formula & space group & method & average volume per atom [Å^3/atom] \\
\hline
ordered Mg0.25Zn0.75Te & P-43m & SevenNet-l3i5 (machine-learned potential) & 31 \\